Q: What does PBEsol give for As1 Ba4 Bi1 Hg2 Sb2 [Pm] (remark: doubtful: the cell and its end members may not have kept one structure)?
A: The enthalpy of mixing ΔH_mix from the P21/m end members Ba₂HgAsSb and Ba₂HgBiSb is 12.69 meV per atom.